First-principles data

1. the gas-phase reaction Sc(Me-amd)Cp2 → Sc(CH3)Cp2 + CH3NCNCH3, Me-amd: N,N'-dimethylacetamidinate: ωB97M-V//PBE0-D3(BJ) (remark: not checked against measurements) reaction enthalpy at 298 K 296.5 kJ/mol
2. gas-phase reaction cyclo[CH(CH(CH3)2)CH2CH2CH(CH3)CH2CH2] → cyclo[CH(CH3)CH2CH2CHCH2CH2] + CH3CHCH3: RPBE//PBE0-D3(BJ) (remark: not checked against measurements) reaction enthalpy at 298 K 262.0 kJ/mol